DFT results

compound & space group & system & functional & remark & result \\
\hline
CaFe2O4-type Al2MgO4 & - & oxygen vacancy defect, site 4c at 0.09 0.25 0.57 & HSE06 hybrid DFT & further charges may be stable & double donor level (1+/2+) above Ev 4.22 eV; double donor level (1+/2+) below Ec 2.91 eV; donor level (0/1+) above Ev 4.30 eV; donor level (0/1+) below Ec 2.83 eV \\
alpha-quartz SiO2 & P3221 & Mg on Si's site next to interstitial H & r2SCAN meta-GGA & the host may rearrange around Mg_Si–H_i(+2); the host may rearrange around Mg_Si(+1); a lower state of Mg_Si(+1) may be missing & complex binding energy ((Mg_{Si}–H_{i})•• from Mg_{Si}• + H_{i}•, energy released on pairing) 0.97 eV \\
Ba2In(100) surface & Pnma & terminated by Ba over Ba and In & r2SCAN meta-GGA & - & work function 2.19 eV \\
Hf3O12Y4 & P-1 & interstitial hafnium & HSE06 hybrid DFT & - & transition level (2+/4+) above Ev 4.42 eV; transition level (2+/4+) below Ec 1.70 eV; double donor level (1+/2+) above Ev 4.91 eV; double donor level (1+/2+) below Ec 1.21 eV \\